DFT results

Compound  Symmetry  Case  Functional  Remark  Result
IrRhAl4  -  (010) film, about 7 Å thick (on the ordered crystal's own axes)  GGA-PBEsol  -  cell length a 5.825 angstrom; length of lattice vector b 8.564 angstrom; average distance from each atom to its closest neighbor 2.534 angstrom; vertical distance between the top and bottom atoms 5.349 angstrom
PtRh2Mg5  Pbam  -  r2SCAN+rVV10  -  electronic density of states near the Fermi level (within about 0.4 eV) 0.376 states/eV per atom
fluorite-type Sn2Pt  Fm-3m  Ge substituting for Pt, substitution level 1/8  PET-MAD-S 1.6 (machine-learned potential)  -  substitution energy 2.50 eV
Zn3MgSi2O8  Imm2  Li substituting for Mg, substitution level 1/4  GGA-PBEsol  -  substitution energy 2.45 eV
SnPd2BaSb  P4/nmm  -  r²SCAN  -  cell length a 4.713 angstrom; lattice parameter c 10.96 angstrom; mass per unit volume 8.056 g/cc; average distance from each atom to its closest neighbor 2.893 angstrom; shortest interatomic distance 2.715 angstrom
Ga3Ta5  -  slab cut parallel to the (100) plane, slab thickness of about 10 Å  DFT-LDA  -  electronic density of states near the Fermi level (within about 0.2 eV) 0.833 states/eV per atom
PtNa2S2 (1 0 0)  Cmc2_1  5.3 Å slab  r2SCAN+rVV10  -  computed bandgap energy 0.00 eV
TmPtP  P-6m2  -  OFR2  -  electronic density of states near the Fermi level (within about 0.2 eV) 2.826 states/eV per atom; Fermi velocity averaged over the Fermi surface 0.961 10⁵ m/s; spin polarisation near the Fermi level -86.01 %; maximum local spin moment 1.454 μB
H4MnO2Cl2  C2/m  neutral interstitial Cu atom, 36-site supercell  HSEsol  not the ground state; doubtful: the moment doesn't fit the electron count, so bands are partly filled on this k-mesh  computed maximum gap around the Fermi energy 3.855 eV; computed gap between the highest occupied and lowest unoccupied levels 0.000 eV; net spin magnetic moment per cell 19.25 μB; maximum local spin moment 4.531 μB
CuLiBaAs2  P4/nmm  -  MS0  -  electronic density of states near the Fermi level (within about 0.4 eV) 0.373 states/eV per atom
Bi5AuCa8  I-4  neutral Ca-on-Bi antisite (site 2 of 2), 28-site supercell  optB86b-vdW  doubtful  net spin magnetic moment per cell 0.382 μB; maximum local spin moment 0.025 μB
Ni4CaAsP2  P4/mmm  neutral P-site vacancy, 32-atom cell, chemical potentials of the pure elements  vdW-DF3-opt1  doubtful: it includes the strain energy of another functional's geometry  defect formation energy 2.95 eV
Zr3Ta4C7  C2/m  -  vdW-DF3-opt2  -  electronic density of states near the Fermi level (within about 0.4 eV) 0.277 states/eV per atom
Ga3AlHg4Co4Rh4  P-43m  -  MACE-MPA-0 (machine-learned potential)  -  transverse sound velocity vt of the polycrystalline aggregate 1.570 km s⁻¹; Debye temperature from elastic wave velocities 214.8 K
AlMn2O6 (10-10)  P-31m  8.1 Å slab  r²SCAN  -  average distance from each atom to its closest neighbor 1.788 angstrom; height difference between the highest and lowest nuclei in the film 7.044 angstrom; shortest interatomic distance 1.741 angstrom
kyanite (Al2SiO5)  P-1  Bi substituting for Al (site 4 of 4), 1 in 8  r2SCAN+rVV10  doubtful: the cell isn't fully relaxed  substitution energy 7.92 eV